Tl<sub>7</sub>AgTi<sub>8</sub>W<sub>8</sub>O<sub>40</sub>F<sub>8</sub> (Cm, No. 8); HSEsol; computed fundamental gap including spin–orbit effects 4.06 eV; theoretical density 6.53 g/cm³; energy above the lowest-energy combination of other phases 27 meV per atom
Li<sub>3</sub>Fe<sub>2</sub>CrO<sub>6</sub> (C2/m, No. 12); hybrid DFT (HSE06); computed min. direct gap 2.69 eV
ZnHfCl<sub>6</sub> (P-31c, No. 163); r²SCAN+rVV10; formation energy per atom -1.9 eV/atom
Ti<sub>16</sub>PtSi<sub>31</sub> (C2, No. 5); DFT (r2SCAN); theoretical density 4.50 g/cm³; energy above the lowest-energy combination of other phases 69 meV per atom; energy of cohesion 5.20 eV/atom; N(E<sub>F</sub>) 0.38 per eV per atom
Th<sub>2</sub>Re<sub>2</sub>Si<sub>2</sub>C(20-1) slab (C2/m, No. 12); DFT (r2SCAN); specific surface energy 1.4 J/m2
W (Pm-3n), dilute Cr solute; DFT (r2SCAN); ΔH<sub>sol</sub>(Cr on W site) 0.57 eV; solution energy of Cr on the W site at saturation 0.57 eV; volume change per Cr atom substituting for W -4.3 Å3
La<sub>2</sub>Bi<sub>4</sub>O<sub>9</sub> (P2<sub>1</sub>/c, No. 14); DFT (r2SCAN); theoretical density 7.70 g/cm³; energy above the lowest-energy combination of other phases 90 meV per atom; energy of cohesion 4.89 eV/atom
TiMoRe<sub>2</sub> (Fm-3m, No. 225); DFT (r2SCAN); formation energy per atom -0.3 eV/atom
Sr2Rh3As3 (Immm); DFT (r2SCAN); atomic volume 20 Å³/atom
Ba<sub>4</sub>CaSn<sub>11</sub>O<sub>16</sub> (Pm, No. 6); r²SCANh; atomic volume 20 Å³/atom
sillenite-type Bi<sub>12</sub>TiO<sub>20</sub>; DFT (r2SCAN); rigidity modulus 32 GPa; Young's modulus 81 GPa
Mg<sub>4</sub>ZnAl<sub>3</sub>Cr<sub>4</sub>S<sub>16</sub> (P2/m, No. 10); hybrid DFT (HSE06); atomic volume 19 Å³/atom